First-principles data

Compound  Space group  Case  Functional  Remark  Result
cubic Ba2InO6P  Fm-3m  +2.25% (001) biaxial strain  PET-OMat-S (machine-learned potential)  -  volume 13.2 Å³/atom
rhombohedral F6FrRu  R-3m  -  r²SCAN  -  net magnetic moment μ 0.38 μB per atom
Cu3Au-type Pt3Zn  -  -  r²SCAN  -  minimum optical phonon frequency ω_min at the Γ point (imaginary modes negative) 107.2 cm-1
orthorhombic Al2Mg5Ti  C222  -  EAM (force field)  doubtful: it relaxed to a cell whose proportions differ from the given one's by over 8%  bulk modulus K 60 GPa
tetragonal CsKLi2S2  P4mm  -  GGA-PBEsol  -  volume 23.6 Å³/atom
orthorhombic CLa3Sn  Imm2  at the lattice parameters of La3SnO  GGA-PBEsol  -  near-Fermi-level density of states (DOS, window half-width ≈ 0.2 eV) 0.802 states/eV per atom; direction-averaged Drude plasma frequency 2.603 eV; product of resistivity and electron mean free path, averaged over directions 21.04 10⁻¹⁶ Ω m²
hexagonal AsAuC2Mo4  P-6m2  -  r²SCAN  -  calculated density 10.29 g/cm^3; ⟨d_NN⟩ 2.274 angstrom; unit-cell edge length a 3.173 angstrom; c-axis lattice parameter 12.58 angstrom; average distance from the Mo site to its 3 nearest neighbors 2.127 angstrom
monoclinic AlGaIn2Te4  Cm  -  PET-OMat-S (machine-learned potential)  -  bulk modulus K 13 GPa
orthorhombic AlN4Sc3  Cmmm  -  GGA-PBEsol  doubtful: the gap is so narrow that the bands may be crossed or inverted  theoretical band gap 0.14 eV
rhombohedral BaO6S2  R3  -  SCAN+rVV10  -  m_e* 0.82 m_e
rhombohedral BaCuSi2  R-3m  -  PET-OMAD-S (machine-learned potential)  -  C44 60.90 GPa; ν_VRH 0.268; polycrystalline P-wave velocity 4.614 km/s; polycrystalline transverse sound velocity 2.599 km/s; Debye temperature from elastic constants 313.2 K
V2Pt  Fmmm  on the lattice of V2Ni  HISS  -  near-Fermi-level density of states (DOS, window half-width ≈ 0.2 eV) 0.631 states/eV per atom; mean carrier speed at the Fermi energy 5.216 10⁵ m/s